Computed values

Task: estimate the r2SCAN result for CuLaGe in P6_3/mmc, #194.
Answer: cell volume per atom 22.0 A^3/atom

Task: estimate the PBEsol result for CsNaTlBi in R3m (remark: without LO-TO splitting).
Answer: highest Γ-point phonon frequency 181 1/cm

Q: What does HSE06 give for AlGaZn2La in Imm2, #44?
A: The theoretical band gap is 0.00 eV.

Task: estimate the PET-OMat-S (machine-learned potential) result for Sn3Cu2Ag2Pd5 in Imm2, #44 (+1.2% uniaxial strain along [001]).
Answer: cell volume per atom 16.8 A^3/atom

Q: What does PBEsol give for Hf2OCl5 in I4/mmm, #139 (-1% biaxial strain in the (001) plane)?
A: The N(E) within ~0.2 eV of E_F is 0.298 states/eV per atom, the E(ε) − E(0) is 2.945 meV atom⁻¹ and the mean biaxial stress (tension positive) is -1.690 GPa.

Task: estimate the AM05 result for Ti3PbO in Pm-3m.
Answer: cell volume per atom 14.8 A^3/atom

Q: What does PBEsol give for Cd2ZnBe2SSe4 in Cc, #9 (P1 order with 58% unlike pairs)?
A: The CBM effective mass is 0.15 m_0.

Q: What does r2SCAN give for In2SiO5 in Pnma, #62?
A: The heat of formation is -2.27 eV per atom.

Q: What does PET-OMat-S (machine-learned potential) give for Pb2CaNAs in P4/mmm?
A: The cell volume per atom is 24.2 A^3/atom.

Task: estimate the TPSS result for MnPtCoSn in F-43m.
Answer: net magnetization 1.44 μB per atom

Q: What does r2SCAN give for ZrTaCSn in P3m1, #156 (P3m1 order with 17% unlike pairs) (remark: doubtful)?
A: The E − E(P-3m1 ordering) is 7.364 meV atom⁻¹.

Task: estimate the SevenNet-l3i5 (machine-learned potential) result for AlNi2In in P4/mmm, #123.
Answer: bulk modulus K 129 GPa